Calculated properties

rev-vdW-DF2 gives the elementary step Ta(CH3OH)(CH3O)4(NH2)(ad) → Ta(CH3O)4(NH2)(ad) + CH3OH(ad) on ε-TaN(10-11) terminated by N atoms a d(Ta–O) at the transition state for the bond being cleaved of 2.73 Å, a magnitude of the TS imaginary frequency with the slab atoms held fixed of 70 1/cm, a net charge on the adsorbate at the saddle point (Bader partitioning) of -0.70 e and a ZPE correction to the forward barrier of -0.03 eV.